Computed values

At the r2SCAN meta-GGA level, CuBOSe (Cc) (at 6 GPa) shows a lowest Γ-point phonon frequency excluding acoustic modes (imaginary reported as negative) of 50.02 cm⁻¹, a mean high-frequency relative permittivity of 7.594 and a polarization-averaged long-wavelength refractive index of 2.756.
At the mBEEF level, Cd$_3$SnSe$_4$ (cadmium tin selenide) (I$\bar{4}$2m) (-1% [100] uniaxial strain) shows a volume per atom of 31.4 A^3/atom.